At the PBEsol ΔSCF on r2SCAN+rVV10 geometries level, a surface Ru atom (bonded to 9 Ru, and to Hf of the adsorbate; 0.1 Å below the adsorbate-free surface's top heavy atom) beside intact adsorbed Hf(OMe)4 on bare Ru(0001) (coverage 0.99 per nm²) (remark: its lab check passed, but had no case like this) shows a Ru 3d5/2 core-electron binding energy (CEBE) from E$_F$ on a scale anchored to one measured line of 279.49 eV and a Ru 3d5/2 binding energy shift relative to the substrate peak of -0.50 eV.